DFT results

According to r2SCAN-D4/SMD//B3LYP-D4, the cleavage of the Si–O bond by aqueous HF$_{2}$⁻ in the Si(OH)$_{3}$-OSiH$_{3}$ cluster model of SiO$_{2}$ (extra explicit waters: 4, etchant: 1 M, mechanism: associative) (remark: this method missed its lab check; the change with temperature is unreliable) has a log10 k (Eyring, per bond, k in s⁻¹, 80 °C, 1 M etchant) of 4.6.
At the PBE0-D3(BJ)/SMD//B3LYP-D4 level, Zr–N bond scission in Zr(OH)$_{3}$-NHZr(OH)$_{3}$ (oxidized Zr nitride surface cluster) by aqueous H$_{2}$O$_{2}$ with retention of the O–O bond (plus 3 explicit H2O, etchant conc. 1 M, route beginning with attachment of the incoming group to the metal) (remark: this method missed its lab check; the change with temperature is unreliable; the metal has fewer neighbors than in many solids, so may react far more easily than its film; the metal may hold too few waters; ωB97M-V's barriers on metals are below measured ones; forms with a further bridge, which can be much lower, were left out) shows a log10 k (Eyring, per bond, k in s⁻¹, 80 °C, 1 M etchant) of 5.9.
According to ωB97M-V/C-PCM//B3LYP-D4, the wet-etch reaction in which aqueous OH⁻ cleaves the Si-N bond of SiH(NH$_{2}$)$_{2}$-NHSiH$_{3}$ (a molecular model of polysilazane or H-rich nitride) (extra explicit waters: 3, etchant: 1 M, mechanism: associative) (remark: this method missed its lab check; the change with temperature is unreliable; ωB97M-V's Si-N barriers are far below those from measured etch rates) has a log10 k (Eyring, per bond, k in s⁻¹, 80 °C, 1 M etchant) of 2.9.
According to r2SCAN-D4/SMD//B3LYP-D4, NH$_{3}$-assisted hydrolysis of the Al–O bond in the Al$_{2}$O$_{3}$ cluster model Al(OH)$_{2}$(H$_{2}$O)-OAl(OH)$_{2}$(H$_{2}$O) in aqueous solution (extra explicit H2O: 3, etchant: 1 mol/L, reaction type: hydrolysis) (remark: this method missed its lab check; the change with temperature is unreliable; the metal has fewer neighbors than in many solids, so may react far more easily than its film; the metal may hold too few waters; ωB97M-V's barriers on metals are below measured ones; forms with a further bridge, which can be much lower, were left out) has a log10 k (Eyring, per bond, k in s⁻¹, 80 °C, 1 M etchant) of 7.0.
At the ωB97M-V/C-PCM//B3LYP-D4 level, the aqueous cleavage of the Al-O bond of [C2H8AlO8]⁺ (SMILES O=C1[O][Al+:1](<-[OH2])(<-[OH2])(<-[OH2])(<-[OH2:2])[O]C1=O, between its mapped atoms) by water (+3 explicit H2O, pure H2O, H2O exchange) (remark: this method missed its lab check; the change with temperature is unreliable; ωB97M-V's barriers on metals are below measured ones) shows a log10 of the per-bond transition state theory rate in s⁻¹ at 80 °C in pure H2O of 7.5 and a log10 of the per-bond transition state theory rate in s⁻¹ at 160 °C in pure H2O of 8.6.
According to LC-ωPBE-D3(BJ)/SMD//B3LYP-D4, water-induced Hf–O bond scission in aqueous Hf(OH)$_{3}$-OHf(OH)$_{3}$ (a molecular model of HfO$_{2}$) (hydrolytic cleavage in neat water with 3 additional explicit waters) (remark: this method missed its lab check; the change with temperature is unreliable; the metal has fewer neighbors than in many solids, so may react far more easily than its film; the metal may hold too few waters; ωB97M-V's barriers on metals are below measured ones; forms with a further bridge, which can be much lower, were left out) has a log10 of the per-bond transition state theory rate in s⁻¹ at 80 °C in pure H2O of 3.0 and a log10 of the per-bond transition state theory rate in s⁻¹ at 160 °C in pure H2O of 4.7.
At the ωB97M-V/C-PCM//B3LYP-D4 level, the aqueous cleavage of the Si-C bond of Si(OH)3-CH2SiH3 (a cluster model of SiC or SiCO) by OH⁻ with N(CH3)4⁺ (3 additional explicit water molecules, 1 M preassociated etchant, associative pathway) (remark: this method missed its lab check; the change with temperature is unreliable) shows a log₁₀(k$_{TST}$/s⁻¹) per bond (80 °C, [preassociated etchant] = 1 M) of -2.3.
According to PBE0-D3(BJ)/SMD//B3LYP-D4, Ge–Si bond oxidation in GeH(SiH$_{3}$)F-SiH$_{3}$ (SiGe model cluster) by aqueous HO$_{2}$⁻ (3 more waters included explicitly, 1 mol dm⁻³ etchant, oxidation proceeds stepwise) (remark: this method missed its lab check; the change with temperature is unreliable; ωB97M-V's barriers for Ge and SiGe are far above those from measured etch rates) has a log10 k (Eyring, per bond, k in s⁻¹, 80 °C, 1 M etchant) of 7.5.
At the r2SCAN-D4/SMD//B3LYP-D4 level, the aqueous cleavage of the Si-N bond of Si(SiH3)(NH2)2-NHSiH3 (a cluster model of silicon-rich nitride) by water (helped by H3PO4) (extra explicit waters: 3, etchant: 1 M, mechanism: associative) (remark: this method missed its lab check; the change with temperature is unreliable; probably overstates the barrier, as another protonated group would leave first; ωB97M-V's Si-N barriers are far below those from measured etch rates) shows a log10 k (Eyring, per bond, k in s⁻¹, 80 °C, 1 M etchant) of 5.8 and a log10 k (Eyring, per bond, k in s⁻¹, 160 °C, 1 M etchant) of 6.6.
At the LC-ωPBE-D3(BJ)/SMD//B3LYP-D4 level, the aqueous oxidation of the Si-Si bond of Si(OSiH3)3-SiH3 (a cluster model of silicon under its native oxide) by H2O2 (etchant conc. 1 M, single-step oxidation, 3 added explicit H₂O) (remark: this method missed its lab check; the change with temperature is unreliable) shows a log10 k (Eyring, per bond, k in s⁻¹, 80 °C, 1 M etchant) of -8.9.
At the DLPNO-CCSD(T)/CBS//B3LYP-D4 plus ωB97M-V/SMD solvation level, the aqueous cleavage of the Si-Si bond of Si(SiH3)(CH3)(OH)-SiH3 (a cluster model of silicon with carbon) by F⁻ (extra explicit waters: 3, etchant: 1 M, mechanism: associative) (remark: this method missed its lab check; the change with temperature is unreliable) shows a log10 k (Eyring, per bond, k in s⁻¹, 80 °C, 1 M etchant) of 1.6.
At the r2SCAN-D4/SMD//B3LYP-D4 level, the cleavage of the Al–N bond by aqueous OH⁻ in the Al(OH)$_{2}$(H$_{2}$O)-NHAl(OH)$_{2}$(H$_{2}$O) cluster model of AlN (extra explicit H2O: 3, etchant: 1 mol/L, reaction type: hydrolysis) (remark: this method missed its lab check; the change with temperature is unreliable; the metal has fewer neighbors than in many solids, so may react far more easily than its film; the metal may hold too few waters; ωB97M-V's barriers on metals are below measured ones; forms with a further bridge, which can be much lower, were left out) shows a log10 k (Eyring, per bond, k in s⁻¹, 80 °C, 1 M etchant) of 6.0.
At the LC-ωPBE-D3(BJ)/SMD//B3LYP-D4 level, Ge–Ge bond scission by HF$_{2}$⁻ in water for the germanium model cluster GeHF$_{2}$–GeH$_{3}$ (extra explicit waters: 3, etchant: 1 M, mechanism: associative) (remark: this method missed its lab check; the change with temperature is unreliable; B3LYP-D4 and ωB97M-V disagree, so the saddle may be misplaced; ωB97M-V's barriers for Ge and SiGe are far above those from measured etch rates) shows a log10 k (Eyring, per bond, k in s⁻¹, 80 °C, 1 M etchant) of -11.5.
According to LC-ωPBE-D3(BJ)/SMD//B3LYP-D4, the aqueous cleavage of the Si-Si bond of SiH(OH)-SiH2 in the ring SiH(OH)(SiH2)4 (a cluster model of amorphous silicon) by HF2⁻ (extra explicit waters: 3, etchant: 1 M, mechanism: associative) (remark: this method missed its lab check; the change with temperature is unreliable) has a log10 k (Eyring, per bond, k in s⁻¹, 80 °C, 1 M etchant) of 0.8.
According to PBE0-D3(BJ)/SMD//B3LYP-D4, the breaking of the silicon-silicon bond in Si(OH)$_{3}$-SiH$_{3}$ (a molecular model of silicon) by the OH⁻ ion in water (no further explicit waters, etchant at 1 mol/L, associative path) (remark: this method missed its lab check; the change with temperature is unreliable; with so few waters the separated reactants lie too high, so the etchant seems too reactive) has a log10 k (Eyring, per bond, k in s⁻¹, 80 °C, 1 M etchant) of 4.0.
At the DLPNO-CCSD(T)/CBS//B3LYP-D4 plus ωB97M-V/SMD solvation level, the splitting of the silicon–hydrogen bond of Si(SiH$_{3}$)$_{3}$–H (a cluster mimicking silicon) by the F⁻ anion in water (reactants plus 3 explicit H2O, etchant conc. 1 M, direct non-adduct route) (remark: this method missed its lab check; the change with temperature is unreliable) shows a log10 k (Eyring, per bond, k in s⁻¹, 80 °C, 1 M etchant) of -9.2.
At the LC-ωPBE-D3(BJ)/SMD//B3LYP-D4 level, the aqueous cleavage of the Ge-O bond of Ge(GeH3)3-OH (a cluster model of germanium) by H2O2 (keeping its O-O bond) (extra explicit waters: 3, etchant: 1 M, mechanism: associative) (remark: this method missed its lab check; the change with temperature is unreliable) shows a log10 k (Eyring, per bond, k in s⁻¹, 80 °C, 1 M etchant) of -4.6.
At the DLPNO-CCSD(T)/CBS//B3LYP-D4 plus ωB97M-V/SMD solvation level, aqueous-phase Si–H scission of SiF$_{3}$-H by the OH⁻ ion (extra explicit waters: 3, etchant: 1 M, mechanism: associative) (remark: this method missed its lab check; the change with temperature is unreliable) shows a log10 k (Eyring, per bond, k in s⁻¹, 80 °C, 1 M etchant) of -3.8.
At the DLPNO-CCSD(T)/CBS//B3LYP-D4 plus ωB97M-V/SMD solvation level, aqueous-phase Si–Cl scission of Si(OH)$_{3}$-Cl by the HF$_{2}$⁻ ion (extra explicit waters: 3, etchant: 1 M, mechanism: associative) (remark: this method missed its lab check; the change with temperature is unreliable) shows a log10 k (Eyring, per bond, k in s⁻¹, 80 °C, 1 M etchant) of 6.8.
According to PBE0-D3(BJ)/SMD//B3LYP-D4, the aqueous cleavage of the Si-O bond of Si(OH)2-O in the ring Si(OH)2O(SiH2O)2 (a cluster model of strained SiO2) by acid hydrolysis with H3O⁺ (extra explicit waters: 3, etchant: 1 M, mechanism: associative) (remark: this method missed its lab check; the change with temperature is unreliable; probably too high, as the hydronium must stay beside the bond) has a log10 k (Eyring, per bond, k in s⁻¹, 80 °C, 1 M etchant) of -2.8 and a log10 k (Eyring, per bond, k in s⁻¹, 160 °C, 1 M etchant) of -1.7.
At the DLPNO-CCSD(T)/CBS//B3LYP-D4 plus ωB97M-V/SMD solvation level, water-induced Si–Ge bond scission in aqueous Si(GeH$_{3}$)(OH)$_{2}$-GeH$_{3}$ (a molecular model of SiGe) (in neat water with 3 additional explicit waters, associative route) (remark: this method missed its lab check; the change with temperature is unreliable; ωB97M-V's barriers for Ge and SiGe are far above those from measured etch rates) shows a log10 of the per-bond transition state theory rate in s⁻¹ at 80 °C in pure H2O of -1.6 and a log10 of the per-bond transition state theory rate in s⁻¹ at 160 °C in pure H2O of -0.7.
According to r2SCAN-D4/SMD//B3LYP-D4, the aqueous cleavage of the Si-N bond of SiF3-NH2 (a cluster model of silicon nitride) by water (helped by H3PO4) (3 further explicit waters, etchant at 1 mol/L, associative path) (remark: this method missed its lab check; the change with temperature is unreliable; ωB97M-V's Si-N barriers are far below those from measured etch rates) has a log10 k (Eyring, per bond, k in s⁻¹, 80 °C, 1 M etchant) of 3.9 and a log10 k (Eyring, per bond, k in s⁻¹, 160 °C, 1 M etchant) of 5.8.
At the LC-ωPBE-D3(BJ)/SMD//B3LYP-D4 level, the splitting of the Sn–N bond of Sn(OH)$_{3}$-NHSn(OH)$_{3}$ (a molecular model of the oxidised surface of tin nitride) on reaction with H$_{3}$PO$_{4}$ in water (plus 3 explicit H2O, etchant conc. 1 M, route beginning with attachment of the incoming group to the metal) (remark: this method missed its lab check; the change with temperature is unreliable; rough, as its top isn't a saddle; the metal has fewer neighbors than in many solids, so may react far more easily than its film; the metal may hold too few waters; ωB97M-V's barriers on metals are below measured ones; forms with a further bridge, which can be much lower, were left out) shows a log10 k (Eyring, per bond, k in s⁻¹, 80 °C, 1 M etchant) of 3.5 and a log10 k (Eyring, per bond, k in s⁻¹, 160 °C, 1 M etchant) of 5.4.
At the PBE0-D3(BJ)/SMD//B3LYP-D4 level, HCl attack on an In(OH)F(H$_{2}$O)-OIn(OH)$_{2}$(H$_{2}$O) cluster representing In$_{2}$O$_{3}$ with In–O bond rupture in aqueous medium (microsolvated by 3 additional H2O, c(preassociated etchant) = 1 mol/L, entering ligand first adds to the metal center) (remark: this method missed its lab check; the change with temperature is unreliable; the metal has fewer neighbors than in many solids, so may react far more easily than its film; the metal may hold too few waters; ωB97M-V's barriers on metals are below measured ones; forms with a further bridge, which can be much lower, were left out) shows a log₁₀(k$_{TST}$/s⁻¹) per bond (80 °C, [preassociated etchant] = 1 M) of 6.9.